First-principles data

a parallel bilayer of GaS sliding from AbbA BccB to AbbA CaaC stacking, under a vertical pressure of 8 GPa, sites lettered from the bottom, anions in capitals
functional: rev-vdW-DF2
remark: the same calculation in r2SCAN+rVV10 missed its lab check
Frenkel–Kontorova soliton width for a shear wall: 1.84 nm

atomic silicon on the stepped (10-15) surface of ruthenium, 1.0 Si/nm², most stable site
functional: rev-vdW-DF2
height h of Si above the top atoms of the bare surface: 0.41 Å
distance from the silicon atom to its nearest ruthenium neighbor: 2.42 Å
Bader charge on Si: 0.33 e

AlH(CH3)2 adsorbed on Al-terminated γ-TiAl(110) precovered with 10.2 CH3 per nm², slab cell with a surface area of 1.37 nm²
functional: rev-vdW-DF2
remark: the surface itself rearranges; an adsorbed state may be short-lived; it may split as it lands; the layer has a lower arrangement that the search missed; may include a further rebuilding of the surface
Al-C bond length of the adsorbed species: 1.97 Å
Al-H bond length of the adsorbed species: 1.61 Å

amorphous In-Zn-O with In:Zn = 1:5, O atom (bonded to 2 In and 1 Zn; 2.64 Å from the defect) at interstitial H (charge -1; as H on metal; nearest metals Zn at 1.7 Å, Zn at 1.7 Å, Zn at 2.6 Å, In at 2.6 Å and In at 3.3 Å)
functional: LAK on r2SCAN geometries
remark: such values missed their lab check; a learned potential made the glass; usually not the lowest form at this charge; the sign means little, as η is near 1
C_Q(¹⁷O): -4.49 MHz

H-saturated Si(100)-2×1 (two H per dimer, one on each Si), reaction Si-H* + La(iPrCp)3 → Si-La(iPrCp)2* + iPrCpH (ligand exchange on a hydrogen-ended surface), A_cell = 1.18 nm²
functional: r2SCAN+rVV10
remark: crowded by its periodic images
change in outward electric dipole moment per cell on forming the activated complex from the unreacted surface: 0.40 e Å

aminated monoclinic HfO2(001), with 3.8 bridging NH2 and 3.8 bridging OH per nm², surface Hf atom (bonded to 5 O and N, and to O of the adsorbate; 1.2 Å below the adsorbate-free surface's top heavy atom) beside reacted CoCp(CO)2 (turned into C7H7CoNO2 (with NH2 from the slab, on Hf)), coverage 0.95 per nm²
functional: HSE06 ΔSCF on r2SCAN+rVV10 geometries
remark: its lab check passed, but had no case like this; the surface is metastable, as it has a lower form; its calibration, in a metal, may not carry over; other products may be lower; less sure, as electrons probably drifted into a level that the hole pulls down; less sure for a transition metal in a compound
Hf 4f7/2 core-level binding energy (CLBE, from the surface's pre-adsorption vacuum level, aligned to one measured peak): 20.66 eV

shorted capacitor of polar (Pca21) Hf0.5Zr0.5O2 (001) on Ti-ended TiN(111) and under Al(111), 8 cation planes thick, ordered alloy, rock-salt TiN and fcc Al strained to fit the film, abrupt single-domain model, polarization counted from cubic fluorite, polarized away from the top interface, planes counted from the interface that the polarization points away from
functional: r2SCAN+rVV10
remark: not checked against measurements; the top electrode is strained by up to 6.9%; an electrode reconstructed; the film became distorted at an interface
out-of-plane polar off-centering of cations relative to anions in cation plane 2: 0.24 Å
out-of-plane polar off-centering of cations relative to anions in cation plane 3: 0.25 Å
out-of-plane polar off-centering of cations relative to anions in cation plane 4: 0.25 Å
out-of-plane polar off-centering of cations relative to anions in cation plane 5: 0.25 Å
out-of-plane polar off-centering of cations relative to anions in cation plane 6: 0.24 Å
out-of-plane polar off-centering of cations relative to anions in cation plane 7: 0.16 Å

hydroxylated α-Al2O3(0001) surface bearing 15.3 bridging OH per nm², reaction O-H* + Ti(OMe)4 → O-Ti(OMe)3* + MeOH (first ligand exchange), A_cell = 1.37 nm²
functional: HSE06-D3(BJ)//r2SCAN+rVV10
slab LUMO energy relative to vacuum after the reaction step (any gaseous product removed): -1.16 eV

N dangling bond (backed by three Ga) near the interface of Si3N4 on the polar faces of GaN, 0.8 Å into the GaN from interface 2, the N face, (000-1), of GaN against Si3N4, total charge 0, reaction: N• + H2 → N-H + H
functional: HISS
remark: one path at one site in one model; not checked against measurements
reaction energy at infinite separation of reactants and products: -0.36 eV

amorphous Ga-Zn-O with Ga:Zn = 1:2, O atom (bonded to 1 Ga and 2 Zn; 2.64 Å from the defect) at an O vacancy holding one H (charge +1; as H on metal; the missing O was bonded to 1 Ga and 2 Zn; nearest metals Ga at 1.7 Å, Zn at 2.0 Å, Zn at 2.1 Å, Ga at 3.0 Å and Zn at 3.4 Å)
functional: HSE06 on r2SCAN geometries
remark: such values missed their lab check; a learned potential made the glass; the sign means little, as η is near 1
C_Q(¹⁷O): 3.91 MHz

bilayer of GaSe-type GaInS2 (S-Ga-In-S from the bottom) on HfSe2 sliding from AbC AccA to AbC BaaB stacking, bottom-up stacking notation, uppercase anions, strained into a commensurate 1×1 cell
functional: DFT (LDA)
remark: not checked against measurements; the LDA lacks long-range dispersion
interlayer binding energy (in AbC AccA stacking): 10.92 meV/Å²

bare Rh(111), band of the skeletal bend at C bonded to Ni, O and Rh (mixed with the skeletal bend at Ni bonded to three C and three Rh; skeletal bend at Rh bonded to C, Ni and 9 Rh; the higher in wavenumber of 2 such; 3 modes per cell) at the reacting site after the step Ni(CO)4 → Ni(CO)3* + CO*, 1.0 nm² cell
functional: r2SCAN+rVV10
remark: not checked against measurements; the product may have lower forms
integrated IR absorption intensity per cell, polarised along the surface normal: 3.7 km/mol

AlN(000-1) under H coverage, reaction InCH3(g) + H* → InH(CH3)* (insertion in a surface bond) at a surface N atom, H on three of every four top atoms, 1.00 nm² cell
functional: transition-state theory on RPBE//r2SCAN+rVV10
remark: not checked against measurements
log10 of the number of barrier crossings per second per free site from the gas at 1 Torr and 1100 °C: -1.4
log10 of the number of barrier crossings per second per free site from the gas at 1 Torr and 1350 °C: -0.7
log10 of the number of barrier crossings per second per free site from the gas at 1 Torr and 1600 °C: -0.1

the reactant complex of the gas-phase ligand exchange Mo(N(CH3)2)4 + AlCl3 → Mo(N(CH3)2)3Cl + Al(N(CH3)2)Cl2, singlet
functional: PW6B95-D3(BJ)//ωB97X-D3(BJ) (ωB97X-V for some structures)
remark: not checked against measurements; spin-contaminated
enthalpy relative to the separated reactants at 298 K: -194.9 kJ/mol

product complex (PC) for the ligand exchange InHCl2(g) + AlH3(g) → InH2Cl(g) + AlH2Cl(g), spin multiplicity 1
functional: r2SCAN-D4//ωB97X-D3(BJ)
remark: not checked against measurements
enthalpy relative to the separated reactants at 298 K: -202.9 kJ/mol

silicon vacancy near the interface of HfO2/SiO2 on Si0.5Ge0.5(001) coherently strained to Si, distance into Si0.5Ge0.5 from interface 1 of 7.4 Å, interface 1 being the upper (001) face of Si0.5Ge0.5 against SiO2, neighbours 4 Si
functional: TASK
remark: one site in one model; one charge is only metastable; the defect moves or rebonds away from this site; a nearby site is lower; a lower state of another sort isn't counted; its rebonding leaves an atom further out short of a bond; not converged with the cell's size; the same calculation in HSE06 missed its lab check
thermodynamic charge-state transition energy (+1/0) from the valence band top of Si0.5Ge0.5: 0.99 eV
thermodynamic charge-state transition energy (-1/-2) from the valence band top of Si0.5Ge0.5: -0.55 eV